First-principles data

r2SCAN+U+rVV10 run on NaMo2O2Cl6 in C2/m finished: energy of formation = -1.48 eV per atom